| compound | space group | case | theory | remark | result |
|---|---|---|---|---|---|
| adsorbate-free Y2O3(111) in the bixbyite structure | - | reacted HBr (split into Br (on Y) and H (on O)), adsorbate coverage of 0.52 per nm² | r2SCAN on r2SCAN+rVV10 geometries | other products may be lower | ΔE_vac relative to the adsorbate-free surface 0.11 eV |
| GaN(000-1) surface with hydrogen adatoms | - | reaction Zn(C2H5)2(g) + H* → ZnC2H5* + C2H6(g) (exchange with a surface group; the molecule's C atom bonds to the surface group's H atom, and the rest of the molecule stays on the surface) at a surface N atom, three-quarters of the surface atoms H-terminated, A = 1.05 nm² per cell | rev-vdW-DF2//r2SCAN+rVV10 | not checked against measurements | activation barrier from the adsorbed state 1.03 eV; ΔE‡ measured from the infinitely separated reactants 0.07 eV; backward barrier from the adsorbed products 1.04 eV; energetic span δE, max(Ej − Ei) with state j after state i, desorption included 1.03 eV |
| first transition state in the aqueous cleavage of the Si-O bond of SiF3-OSn(OH)3 (a cluster model of a silicate of Sn) by water | - | 3 further explicit waters, in pure water, associative path; at this point: Si-O forms | ωB97M-V/SMD//B3LYP-D4 | - | Wiberg bond order between the central Si and the leaving O 0.87; intrinsic atomic orbital partial charge on the central silicon atom 2.03 e; IAO atomic charge on the departing O atom -1.05 e; Wiberg bond order of the Si–O bond being formed 0.23 |
| bimolecular gas-phase exchange MoHCl4 + SiH4 → MoH2Cl3 + SiH3Cl | - | - | r2SCAN-D4//ωB97X-D3(BJ) | not checked against measurements | heat of reaction ΔH at 298 K -20.8 kJ mol⁻¹ |
| dysprosium oxide | Ia-3, #206 | substitutional rhodium impurity at the dysprosium site, 8a site, CN = 6 (O), d_avg = 2.28 Å | DD-RSH-CAM | less sure for a partly filled d or f shell; the host's gap may be too wide | double acceptor level (−1/−2) above Ev 4.99 eV; double acceptor level (−1/−2) below Ec 1.74 eV |
| zinc blende boron nitride | - | substitutional lanthanum impurity at the boron site, charge state +2, free-carrier scattering neglected | HSE06 (partly with r2SCAN force constants) + T-matrix and Boltzmann transport | the same calculation in r2SCAN missed its lab check on dopants that give free carriers; the defect's scattering is probably a little low; rough, as it's largely extrapolated to long waves; from a small supercell, whose images affect the defect strongly | lattice thermal conductivity κL (300 K, 1e21 defects/cm³) 63.0 W/(m K) |
| oxygen interstitial near the heterointerface of an amorphous HfO2 film on amorphous In2O3 | - | at a depth of 6.8 Å in amorphous In2O3 from interface 1, bonded to 1 In + 2 O for q = +2 and to 4 In for q = -2 | HISS | one site in one model; the defect moves or rebonds away from this site; its depth differs with its charge; the same calculation in HSE06 missed its lab check | trap energy ET − EV for the +2/0 transition, with respect to the a-In2O3 valence band 1.91 eV |
| PH3 adsorbed on bare zinc-blende ZnS(110) | - | coverage 0.82 per nm², intact | r2SCAN+rVV10 | this method missed its lab check | binding energy to the surface (negative if bound) -0.81 eV |
| ruthenium monosilicide | Pm-3m, #221 | helium at an interstitial site, p(He) = 1 bar, compound formation neglected | RPBE on rescaled r2SCAN geometries | not checked against measurements | log₁₀ ceq (dissolved He atoms per host atom, T = 100 °C) -88.6; log₁₀ ceq (dissolved He atoms per host atom, T = 400 °C) -51.7; log₁₀ ceq (dissolved He atoms per host atom, T = 800 °C) -34.6 |
| sapphire (alumina) | - | substitutional chlorine impurity at the oxygen site next to a substitutional germanium impurity at the aluminum site, charge -1, spin 1/2, about C1 symmetry, nucleus: Cl with 3 Al at 2.12 to 2.22 Å and 1 Ge at 2.65 Å, part of the defect, 2.65 Å from the atom with the most spin | HSE | the sign means little, as η is near 1 | quadrupolar coupling constant CQ of chlorine-35 16.9 MHz; EFG asymmetry parameter η 0.92 |
| Ru(0001) with a quarter monolayer of atomic oxygen adsorbed at hcp hollows in a (2×2) arrangement | - | C atom (bonded to 3 F, and to Ru of the surface) of intact adsorbed CF3, adsorbate coverage of 0.99 per nm² | r2SCAN ΔSCF on r2SCAN+rVV10 geometries | not checked against measurements | shift in C 1s core ionisation energy (binding energy plus adsorbate-free surface work function) relative to carbon attached to 4 H in CH4 gas 3.33 eV; C 1s binding-energy shift excluding final-state relaxation, with the pre-adsorption surface work function added (reference: C bonded to 4 H in gas-phase CH4) 6.68 eV; final-state (FS) term of the C 1s CLS (ref. C bound to 4 H in CH4 gas, adsorbate-free surface WF added) -3.35 eV |
| molybdenum | Im-3m, #229 | iodine at an interstitial site, lowest-energy site, I coordinated by 9 Mo, host Mo pushed off lattice sites | r²SCAN | rough, from a coarse k-mesh | Ω_rel 31.3 Å3 |